DFT results

With derived from Eliashberg theory (on r2SCAN's linear response, with PBEsol's spin-orbit correction), we obtain for Ac2Hg2Sn3 (C2/m, #12) a J_d (clean limit) of 0.90 MA/cm².

With derived from Eliashberg theory (on r2SCAN's linear response, with PBEsol's spin-orbit correction), we obtain for Hf2Sb3Te (Cm, #8) a J_d (clean limit) of 3 MA/cm².

With derived from Eliashberg theory (on r2SCAN's linear response, with PBEsol's spin-orbit correction), we obtain for HgSb2 (P-3m1, #164) a J_d (clean limit) of 12.1 MA/cm².

With derived from Eliashberg theory (on r2SCAN's linear response, with PBEsol's spin-orbit correction), we obtain for SnP (I4mm, #107) a J_d (clean limit) of 1.18 MA/cm².

With derived from Eliashberg theory (on r2SCAN's linear response, with PBEsol's spin-orbit correction), we obtain for Y2Ir5P2 (P4/mmm, #123) a J_d (clean limit) of 0.00 MA/cm².

With derived from Eliashberg theory (on r2SCAN's linear response, with PBEsol's spin-orbit correction), we obtain for HfIn (P4/mmm, #123) a J_d (clean limit) of 0.00 MA/cm².

Calculations on Ni4Sb3Te5 (R3, #146) with derived from Eliashberg theory (on r2SCAN's linear response, with PBEsol's spin-orbit correction) yield a J_d (clean limit) of 0.84 MA/cm².

Calculations on Hf2Al4C5 (R-3m, #166) with derived from Eliashberg theory (on r2SCAN's linear response, with PBEsol's spin-orbit correction) yield a J_d (clean limit) of 0.00 MA/cm².

Calculations on HfTa2N (P4/nmm, #129) with derived from Eliashberg theory (on r2SCAN's linear response, with PBEsol's spin-orbit correction) yield a J_d (clean limit) of 19 MA/cm².

With derived from Eliashberg theory (on r2SCAN's linear response, with PBEsol's spin-orbit correction), we obtain for AuSn5As4 (I4/mmm, #139) a J_d (clean limit) of 45 MA/cm².

With derived from Eliashberg theory (on r2SCAN's linear response, with PBEsol's spin-orbit correction), we obtain for Hf2Si (I4/mcm, #140) a J_d (clean limit) of 0.00 MA/cm².

With derived from Eliashberg theory (on r2SCAN's linear response, with PBEsol's spin-orbit correction), we obtain for ordered Hf0.5Zr0.5Ru (Fm-3m, #225) a J_d (clean limit) of 0.00 MA/cm².

Calculations on BaMg5Sn2 (P4/mmm) (spin-orbit: if heavy) with derived from Eliashberg theory (on r2SCAN's linear response, with PBEsol's spin-orbit correction) yield a J_d (clean limit) of 0.00 MA/cm².